Calculated properties

| formula | symmetry | system | theory | result |
|---|---|---|---|---|
| ZrTaSi | P4/nmm | (100) surface, 9.5 Å film | HSE | near-Fermi-level density of states (DOS, window half-width ≈ 0.2 eV) 0.650 states/eV per atom |
| Ta4Mn | I4/m | - | GGA-PBEsol | near-Fermi-level density of states (DOS, window half-width ≈ 0.2 eV) 0.842 states/eV per atom; isotropic shear modulus μ (Hill approximation) 65.16 GPa; Hill Young's modulus EH 178.1 GPa; c11 298.6 GPa; c12 176.3 GPa; c13 182.1 GPa |